Relaxed structures from a DFT study of one Ne atom on free-standing monolayer 1H-MoS2 with two neighbouring S vacancies in the upper face

They can include metastable forms, forms that only their symmetry keeps from distorting, and reference structures, such as a clean host or a free molecule. Many lattices were held, and may come from another functional. Learned potentials proposed many of the starting structures, and made any amorphous part.

A sheet (27 Mo, 1 Ne and 52 S atoms), relaxed in r2SCAN+rVV10:
80
Lattice="14.2902 8.2505 0 -14.2902 8.2505 0 0 0 17" pbc="T T F"
S -0.827 1.364 5.768
S 2.379 1.373 5.837
S 0.769 15.101 5.766
S -5.561 4.124 5.945
S -2.406 4.117 5.88
S 0.806 4.116 5.867
S -10.319 6.888 5.863
S -0.798 6.884 5.931
S 11.955 6.901 5.853
S 0.793 9.618 5.944
S 10.327 9.642 5.897
S -0.775 12.37 5.895
S 2.364 12.354 5.878
S 5.567 12.364 5.929
S 3.976 4.104 5.968
S 7.152 4.128 5.985
S -7.148 6.887 5.952
S -3.978 6.884 5.955
S 2.391 6.862 5.954
S 5.568 6.862 5.98
S 8.754 6.88 5.961
S -8.747 9.639 5.967
S -5.562 9.638 5.979
S -2.384 9.635 5.958
S 3.975 9.609 5.955
S 7.155 9.615 5.958
S -3.955 12.389 5.96
Mo 0.718 2.224 7.341
Mo -12.002 7.757 7.336
Mo -0.713 16.087 7.311
Mo -2.323 2.27 7.393
Mo -0.796 5.004 7.441
Mo 3.938 13.306 7.437
Mo 0.807 13.352 7.39
Mo -7.152 5.045 7.499
Mo -3.963 5.029 7.493
Mo 2.366 5.007 7.493
Mo 5.553 5.028 7.539
Mo -8.768 7.793 7.491
Mo -5.564 7.793 7.524
Mo -2.379 7.791 7.508
Mo 0.794 7.78 7.5
Mo 3.969 7.782 7.524
Mo 7.168 7.792 7.527
Mo 10.396 7.822 7.466
Mo -10.379 10.506 7.503
Mo -7.158 10.543 7.538
Mo 5.56 10.542 7.507
Mo 8.757 10.543 7.501
Mo -3.956 10.559 7.526
Mo -0.78 10.559 7.499
Mo 2.376 10.55 7.492
Mo -5.53 13.306 7.528
Mo -2.317 13.34 7.465
S -2.33 4.05 9.002
S 0.731 3.993 8.977
S -0.791 6.825 9.036
S -10.463 6.884 8.973
S 12.122 6.997 8.97
S -12.155 9.479 8.965
S 10.438 9.635 9.014
S 5.518 12.4 9.034
S -0.725 12.469 9.012
S 2.344 12.456 8.999
S -5.553 4.125 9.057
S 3.927 4.083 9.073
S 2.365 6.841 9.065
S -7.181 6.874 9.063
S -3.961 6.859 9.067
S 5.566 6.874 9.088
S 8.81 6.907 9.06
S -8.788 9.606 9.072
S -5.552 9.63 9.087
S -2.361 9.635 9.07
S 0.798 9.627 9.057
S 3.962 9.638 9.066
S 7.166 9.636 9.07
S -7.131 12.382 9.092
S -3.902 12.423 9.059
Ne -1.092 1.743 11.234

A sheet (27 Mo, 1 Ne and 52 S atoms), relaxed in r2SCAN+rVV10:
80
Lattice="14.2902 8.2505 0 -14.2902 8.2505 0 0 0 17" pbc="T T F"
S -0.826 1.362 5.898
S 0.77 15.098 5.9
S -2.407 4.116 6.01
S 0.808 4.116 5.997
S -10.319 6.886 5.999
S -11.909 9.62 5.969
S 10.326 9.64 6.027
S -0.775 12.367 6.029
S 2.364 12.352 6.013
S -2.335 15.148 5.986
S -5.562 4.123 6.077
S 3.977 4.102 6.1
S -7.149 6.886 6.086
S -3.979 6.883 6.088
S -0.797 6.885 6.062
S 2.392 6.861 6.086
S 5.567 6.86 6.113
S 8.753 6.877 6.093
S -8.746 9.637 6.101
S -5.562 9.636 6.112
S -2.384 9.633 6.091
S 0.793 9.617 6.078
S 3.974 9.607 6.089
S 7.154 9.614 6.09
S -7.139 12.375 6.118
S -3.955 12.386 6.093
S 5.566 12.362 6.063
Mo -0.713 16.086 7.443
Mo 0.719 2.222 7.469
Mo -2.323 2.268 7.521
Mo -12.003 7.756 7.472
Mo 0.806 13.349 7.524
Mo -7.153 5.043 7.633
Mo -3.963 5.028 7.625
Mo -0.797 5.003 7.571
Mo 2.367 5.006 7.625
Mo -8.767 7.791 7.626
Mo -2.379 7.789 7.64
Mo 0.794 7.779 7.633
Mo 10.395 7.82 7.597
Mo -10.378 10.505 7.636
Mo 2.376 10.548 7.626
Mo 5.56 10.54 7.641
Mo 8.756 10.541 7.632
Mo -0.78 10.557 7.633
Mo -2.317 13.337 7.598
Mo 3.938 13.304 7.573
Mo 5.553 5.026 7.672
Mo -5.563 7.791 7.657
Mo 3.969 7.78 7.658
Mo 7.168 7.79 7.659
Mo -7.157 10.541 7.672
Mo -3.956 10.557 7.659
Mo -5.531 13.304 7.66
S -2.329 4.047 9.133
S 0.732 3.991 9.106
S -10.463 6.882 9.108
S -12.157 9.479 9.098
S 10.438 9.634 9.144
S -0.726 12.467 9.146
S 2.344 12.453 9.134
S -2.169 15.245 9.103
S -5.552 4.123 9.19
S 3.927 4.082 9.205
S -0.791 6.824 9.168
S 2.365 6.839 9.197
S -7.18 6.872 9.197
S -3.96 6.857 9.2
S 5.566 6.872 9.221
S 8.809 6.905 9.192
S -8.788 9.604 9.206
S -5.552 9.628 9.22
S -2.361 9.633 9.203
S 0.798 9.624 9.191
S 3.962 9.636 9.201
S 7.166 9.634 9.203
S -7.131 12.38 9.226
S -3.902 12.421 9.192
S 5.519 12.397 9.169
Ne -0.853 1.466 11.102

A sheet (27 Mo, 1 Ne and 52 S atoms), relaxed in r2SCAN+rVV10:
80
Lattice="14.2902 8.2505 0 -14.2902 8.2505 0 0 0 17" pbc="T T F"
Ne 13.559 7.957 5.341
S -0.827 1.367 8.336
S 0.769 15.102 8.336
S 2.379 1.374 8.406
S -2.408 4.119 8.447
S 0.806 4.118 8.434
S -10.321 6.89 8.434
S 11.954 6.902 8.42
S 2.363 12.356 8.447
S -5.563 4.127 8.512
S 3.975 4.105 8.535
S -7.15 6.889 8.52
S -3.98 6.886 8.522
S -0.799 6.887 8.497
S 2.391 6.864 8.521
S 5.566 6.864 8.546
S 8.752 6.881 8.526
S -8.748 9.64 8.535
S -5.563 9.639 8.546
S -2.385 9.636 8.525
S 0.792 9.62 8.512
S 3.973 9.611 8.523
S 7.153 9.618 8.525
S 10.325 9.644 8.463
S -3.956 12.39 8.526
S -0.776 12.371 8.463
S 5.565 12.366 8.497
S 7.15 4.128 8.551
Mo 0.718 2.225 9.908
Mo -12.005 7.76 9.908
Mo 13.575 7.838 9.879
Mo -2.325 2.272 9.959
Mo -0.798 5.006 10.007
Mo 10.394 7.823 10.032
Mo -2.318 13.34 10.032
Mo 3.936 13.307 10.007
Mo 0.805 13.352 9.959
Mo 3.911 2.258 10.071
Mo -7.154 5.046 10.068
Mo -3.965 5.032 10.06
Mo 2.366 5.01 10.06
Mo 5.552 5.029 10.106
Mo 8.758 5.057 10.094
Mo -8.769 7.795 10.06
Mo -5.565 7.795 10.091
Mo -2.38 7.793 10.075
Mo 0.793 7.782 10.068
Mo 3.968 7.784 10.091
Mo 7.166 7.794 10.093
Mo -7.159 10.544 10.106
Mo 5.558 10.543 10.075
Mo 8.754 10.545 10.067
Mo -3.957 10.56 10.093
Mo -0.781 10.56 10.067
Mo 2.375 10.552 10.06
S 2.135 1.233 11.535
S 0.731 3.997 11.543
S -10.464 6.885 11.543
S 12.119 6.997 11.537
S -5.554 4.127 11.625
S -2.331 4.051 11.569
S 3.927 4.086 11.64
S -0.793 6.828 11.603
S 2.364 6.844 11.632
S -7.182 6.876 11.632
S -3.962 6.861 11.634
S 8.807 6.908 11.626
S -8.788 9.608 11.64
S -2.362 9.637 11.637
S 0.797 9.628 11.625
S 3.961 9.639 11.635
S 7.164 9.637 11.637
S 10.435 9.636 11.58
S -3.904 12.424 11.625
S 5.517 12.401 11.603
S -0.727 12.47 11.58
S 2.343 12.456 11.569
S 7.158 4.133 11.659
S 5.565 6.876 11.654
S -5.553 9.632 11.654
